formula	symmetry	system	functional	remark	result
CoSi	Pnma	-	r²SCAN	-	volume 11.3 Å3/atom
TaNbCo3Ru	P2/m, #10	SL with (m, n) = (1, 1)	PET-OMat-S (machine-learned potential)	-	E_form -0.16 eV/atom
ordered Zr0.5Ti0.5SiO4	Pmma, #51	SL with (m, n) = (2, 2)	r²SCAN	-	directionally averaged hole effective mass (harmonic mean) 2.140 m0
Ba3Ca3S5	C2/m, #12	SL with (m, n) = (2, 2)	GGA-PBEsol	-	E_form -1.90 eV/atom
MoIrCo2	Ama2, #40	-	r²SCAN	-	volume 12.7 Å3/atom
Nb3Ti2Mo2	R-3m, #166	-	HSE	-	E_form -0.04 eV/atom
La4Pd4CuAg	Pmma, #51	SL with (m, n) = (2, 2)	r²SCAN	-	calculated density 7.998 g/cm³; mean nearest-neighbour distance 2.813 Å; cell length a 14.68 Å; lattice parameter b 3.921 Å; lattice parameter c 8.315 Å; mean interatomic distance between silver and its 2 nearest neighbouring atoms 2.801 Å
ordered LiAuSe0.5S0.5	Amm2, #38	SL with (m, n) = (1, 1)	r²SCAN	-	me* 0.48 m0
CoNiGa2	P4/mmm, #123	SL with (m, n) = (1, 1)	GGA-PBEsol	-	volume 11.7 Å3/atom
MoWAg2CuAl3	P4mm	1 + 1 superlattice	OFR2	doubtful: the average over energy may be far from the value at the Fermi level itself, and can even change the other way	density of states N(E) averaged over approximately EF ± 0.4 eV 0.601 states/eV per atom
LiCuAl2Se4	I-4, #82	-	r²SCAN	-	volume 22.2 Å3/atom
VZnAlGa	I-4m2, #119	SL with (m, n) = (3, 3)	r²SCAN	-	volume 14.2 Å3/atom
Zr4Mn3Rh	P4/mmm, #123	-	PBEsol+DMFT	-	quasi-particle mass in units of the bare band mass 2.729
RhCo4	I4/m	-	GGA-PBEsol	-	E_form 0.06 eV/atom
Zr2MnZn	P4/mmm	-	PBEsol+DMFT	-	theoretical band gap 0.00 eV
NbSeS	C2/m	-	HSE06+D3(BJ)	-	theoretical band gap 0.00 eV
FeCoRuGe	F-43m, #216	SL with (m, n) = (1, 1)	BLYP	-	density of states N(E) averaged over approximately EF ± 0.4 eV 0.897 states/eV per atom; spin polarisation near the Fermi level -52.27 %; maximum spin magnetic moment on a single atom 2.797 Bohr magnetons
ordered Ba0.5Sr0.5FeCoP2	C222, #21	SL with (m, n) = (2, 2)	r²SCAN	-	volume 17.0 Å3/atom
Fe2CuCo2NiGa2	P-4m2	-	MGGAC	-	magnetic moment per atom 1.11 μB per atom
NiAl2	Fm-3m, #225	-	LDA (VWN)	-	theoretical band gap 0.00 eV
ordered Cs0.5Rb0.5BrCl2	R-3m, #166	SL with (m, n) = (1, 1)	MS2	-	me* 1.22 m0
BaFeCoP2	I-4m2, #119	-	MACE-MPA-0 (machine-learned potential)	-	elastic constant C44 49.96 GPa; Poisson's ratio (Voigt–Reuss–Hill average) 0.280; speed of sound (longitudinal, polycrystalline) 5.277 km/s; transverse elastic wave velocity in the polycrystal 2.920 km/s; θD from the mean sound velocity 369.0 K
Hf2Zr2FeCoNi2	Amm2, #38	SL with (m, n) = (1, 1)	r²SCAN	-	density of states N(E) averaged over approximately EF ± 0.4 eV 0.798 states/eV per atom
ScGaGeTe	P21/m	2 + 2 superlattice	r²SCAN	-	volume 24.9 Å3/atom